TiZrRa2O6 [#225]
functional: HSE06
remark: doubtful: it includes the strain energy of another functional's geometry
energy of mixing ΔE_mix (reference states: RaTiO3 and RaZrO3, both in space group Pm-3m): -6.928 meV per atom